DFT results

We ran DFT (r2SCAN) on Cu2Au4Zn3 (C2/m) and found that its absorption of a small sphere in water (400 to 700 nm) is 23 μm²/μm³ and its absorption of a small sphere in water (700 to 1350 nm) is 1.4 μm²/μm³.